Calculated properties

## monoclinic BaGe₂MnS₆ (C2/c, monoclinic)
r²SCAN results
B/G: 1.93
speed of sound (longitudinal): 4.60 km/s
vt: 2.55 km/s
average sound speed v_avg: 2.84 km/s
Debye temperature: 294 K
minimum phonon thermal conductivity: 0.65 W m-1 K-1

## orthorhombic La₄PdSn₈ (Pmm2, orthorhombic)
r²SCAN results
remark: metallic, and in good metals electrons carry most of the heat
B/G: 1.77
speed of sound (longitudinal): 3.75 km/s
vt: 2.13 km/s
average sound speed v_avg: 2.37 km/s
Debye temperature: 231 K
minimum phonon thermal conductivity: 0.48 W m-1 K-1

## Y3InO (C2/c)
r²SCAN results
remark: metallic, and in good metals electrons carry most of the heat
B/G: 2.05
speed of sound (longitudinal): 4.44 km/s
vt: 2.41 km/s
average sound speed v_avg: 2.69 km/s
Debye temperature: 278 K
minimum phonon thermal conductivity: 0.62 W m-1 K-1

## tetragonal Ga₆IrY (P4/mmm, tetragonal)
r²SCAN results
remark: metallic, and in good metals electrons carry most of the heat
B/G: 2.96
speed of sound (longitudinal): 4.22 km/s
vt: 2.04 km/s
average sound speed v_avg: 2.29 km/s
Debye temperature: 259 K
minimum phonon thermal conductivity: 0.67 W m-1 K-1

## sulphotsumoite (Bi₃STe₂)
r2SCAN+rVV10 results
B/G: 1.80
speed of sound (longitudinal): 2.73 km/s
vt: 1.54 km/s
average sound speed v_avg: 1.72 km/s
Debye temperature: 160 K
minimum phonon thermal conductivity: 0.32 W m-1 K-1

## tetragonal Cr₄MnV₅ (P4/mmm, tetragonal)
r²SCAN results
remark: metallic, and in good metals electrons carry most of the heat
B/G: 1.91
speed of sound (longitudinal): 5.60 km/s
vt: 3.11 km/s
average sound speed v_avg: 3.46 km/s
Debye temperature: 441 K
minimum phonon thermal conductivity: 1.2 W m-1 K-1

## triclinic H₅NO₁₀P₃Sm (P-1, triclinic)
r2SCAN+rVV10 results
B/G: 1.71
speed of sound (longitudinal): 5.04 km/s
vt: 2.89 km/s
average sound speed v_avg: 3.21 km/s
Debye temperature: 437 K
minimum phonon thermal conductivity: 1.3 W m-1 K-1

## YMnF5 (C2/c)
r2SCAN+U results
B/G: 2.89
speed of sound (longitudinal): 5.92 km/s
vt: 2.88 km/s
average sound speed v_avg: 3.23 km/s
Debye temperature: 386 K
minimum phonon thermal conductivity: 1.0 W m-1 K-1